Calculated properties

SevenNet-0 (machine-learned potential) gives Ni3Co5Ge5Si3 (Pm, no. 6) a V/N of 12.7 A^3/atom. rev-vdW-DF2 gives CdGeSe2 (R3m, no. 160) a V/N of 28.0 A^3/atom.